{"formula": "amorphous InGaZnO4", "case": "O atom (bonded to 3 In and 1 Zn; 2.73 Å from the defect) at an O vacancy holding one H (charge +1; as H on metal; the missing O was bonded to 3 In; nearest metals In at 2.0 Å, In at 2.1 Å, In at 2.3 Å, Zn at 3.1 Å and In at 3.1 Å)", "xc": "LAK on r²SCAN geometries", "remark": "such values missed their lab check; a learned potential made the glass", "quadrupole coupling C_Q of ¹⁷O [MHz]": -1.97}